At the DFT-r2SCAN level, wurtzite ZnO with Mg on 4.17% of the cation sites (stress-free, one quasi-random Zn46Mg2O48 cell) (remark: not checked against measurements) shows an electromechanical coupling kt² of 8.2 %.
At the r2SCAN+rVV10 level, vacancy-compensated Mg-doped wurtzite Al0.75Sc0.25N (Mg on 6.25% of cation sites, vacancies on 2.08% of N sites) (stress-free, Al33Sc12Mg3N47 SQS supercell, one configuration) (remark: this method missed its lab check) shows an electromechanical coupling kt² of 19.1 %.
According to DFT-PBEsol, hexagonal wurtzite Al0.75Sc0.25N with a cation-site Mg fraction of 2.08% and an anion-site O fraction of 2.08% (stress-free, Al35Sc12MgN47O SQS supercell, one configuration) (remark: the same calculation in r2SCAN+rVV10 missed its lab check) has an electromechanical coupling kt² of 19.1 %.
According to DFT-r2SCAN, wurtzite GaN alloyed with B at 6.25% of the cation sites (stress-free, Ga45B3N48 SQS supercell, one configuration) (remark: not checked against measurements) has an electromechanical coupling kt² of 1.0 %.